We ran HSE06 on the Mo 3d5/2 core level of MgMoN2 (P63/mmc) and found that its binding energy from the valence band top is 228.75 eV.
When n-type carriers in trigonal BaSr2Te3 (P-3m1, #164) is calculated with r²SCAN with spin–orbit coupling, the Seebeck coefficient at 600 K (doping 1e+18 per cm³) is -576 μV/K, the Seebeck coefficient at 600 K (doping 1e+19 per cm³) is -379 μV/K, the Seebeck coefficient at 600 K (doping 1e+20 per cm³) is -191 μV/K and the Seebeck coefficient at 600 K (doping 1e+21 per cm³) is -54 μV/K.
We ran r²SCAN with spin–orbit coupling on Ru2SeS3 (P21) (remark: The undoped crystal's own electrons and holes change the coefficient by 10 μV/K or more up to 10¹⁸ per cm³ at 600 K and up to 10²⁰ at 900 K, and the second set's often at heavier doping and lower temperature too. Those values, of which some even have their sign reversed, hang on the gap, and on giving electrons and holes the same relaxation time. r2SCAN usually makes a gap too narrow. HSE06 gives these bands a gap of 1.45 eV) and found that its undoped carriers of each sign (600 K) is 1.9e+17 per cm³ and its undoped carriers of each sign (900 K) is 3.6e+18 per cm³.
We ran r²SCAN+U on γ-MnO2 (C2/m) (at 300 K) and found that its frequency below which heat is carried (50%) is 124 cm-1 and its frequency below which heat is carried (90%) is 281 cm-1.